When the (102) surface of Al4Sb3As (space group I-42m) is calculated with RPBE, the adsorption energy of H by RPBE is 0.80 eV.